Computed values

Within r2SCAN+rVV10 with HSE06 band edges, P21/c Co2Al9(001) on F-43m GaSb(100) (remark: this method failed a lab check: a barrier's change between two metals on one substrate) is found to have an Ec − EF at the interface of 0.66 eV and an EF − Ev at the interface of -0.05 eV.

Within r2SCAN with hybrid band edges, amorphous Sr0.6Ta0.4O1.6 in contact with 1L MoS2 (remark: a learned potential made the glass; this method failed its lab check) is found to have a conduction-band offset ΔEc (Sr0.6Ta0.4O1.6 relative to MoS2) of 3.399 eV and a valence-band offset ΔEv (hole barrier) of 0.674 eV.

Within r2SCAN+rVV10 with HSE06 band edges, the Mn3Ga(001) (I4/mmm)/AlSb(100) (F-43m) interface (remark: this method failed a lab check: a barrier's change between two metals on one substrate) is found to have an Ec − EF at the interface of 0.97 eV and an EF − Ev at the interface of 0.58 eV.

Within r2SCAN with HSE06 band edges, the GaN(000-1)–Nb4N5 interface (remark: this method failed its lab check) is found to have an Ec − EF at the interface of 1.64 eV and an EF − Ev at the interface of 1.51 eV.

Nb5Si3 on CdTe(001) was studied in r2SCAN with HSE06 band edges (remark: this method failed its lab check), where its Ec − EF at the interface equals 0.43 eV and its EF − Ev at the interface equals 0.82 eV.

P42/n Hf3Ge(110) on R-3c LaAlO3(10-14) was studied in r2SCAN+rVV10 with HSE06 band edges (remark: this method failed a lab check: a barrier's change between two metals on one substrate), where its Ec − EF at the interface equals 0.88 eV and its EF − Ev at the interface equals 4.36 eV.

Fm-3m TaC(100) on P-3m1 BaMg2P2(0001) was studied in r2SCAN+rVV10 with HSE06 band edges (remark: this method failed a lab check: a barrier's change between two metals on one substrate), where its Ec − EF at the interface equals 0.52 eV and its EF − Ev at the interface equals 1.24 eV.

Within r2SCAN with HSE06 band edges, MoNi3 on β-Ga2O3(001) (remark: this method failed its lab check) is found to have an Ec − EF at the interface of 0.79 eV and an EF − Ev at the interface of 3.40 eV.

Within r2SCAN with HSE06 band edges, TiOs on AlN(000-1) (remark: this method failed its lab check) is found to have an Ec − EF at the interface of 2.73 eV and an EF − Ev at the interface of 2.87 eV.

Within r2SCAN with HSE06 band edges, the SiGe(100)–HfC interface (remark: this method failed its lab check) is found to have an Ec − EF at the interface of 0.65 eV and an EF − Ev at the interface of 0.39 eV.

Within r2SCAN+rVV10 with HSE06 band edges, the interface between Os(0001) and CuAlO2(01−12) (delafossite type) is found to have an Ec − EF at the interface of 1.98 eV.

Within r2SCAN+rVV10 with HSE06 band edges, the ZrSi2(001) (Cmcm)/TeO3(11-20) (R-3c) interface (remark: this method failed a lab check: a barrier's change between two metals on one substrate) is found to have an Ec − EF at the interface of -0.27 eV and an EF − Ev at the interface of 3.41 eV.

Within r2SCAN with HSE06 band edges, TiSi on c-BN(001) (remark: this method failed its lab check) is found to have an Ec − EF at the interface of 3.12 eV and an EF − Ev at the interface of 2.66 eV.

Mo3Ge on InGaP2(001) was studied in r2SCAN with HSE06 band edges (remark: this method failed its lab check), where its Ec − EF at the interface equals 0.70 eV and its EF − Ev at the interface equals 1.04 eV.

Within r2SCAN+rVV10 with HSE06 band edges, the HfB2(10-11) (P6/mmm)/AlSb(110) (F-43m) interface (remark: this method failed a lab check: a barrier's change between two metals on one substrate) is found to have an Ec − EF at the interface of 0.76 eV and an EF − Ev at the interface of 0.79 eV.

Within r2SCAN with HSE06 band edges, PtSi on Si(111), with segregated Sc (remark: this method failed its lab check) is found to have an Ec − EF at the interface of 0.53 eV and an EF − Ev at the interface of 0.59 eV.